{"compound": "Eu5V3O7S6", "space_group": "Pmmn", "method": "r2SCAN meta-GGA", "reflectance (450 nm) [%]": 30, "reflectance (550 nm) [%]": 26, "reflectance (633 nm) [%]": 25, "reflectance (650 nm) [%]": 26}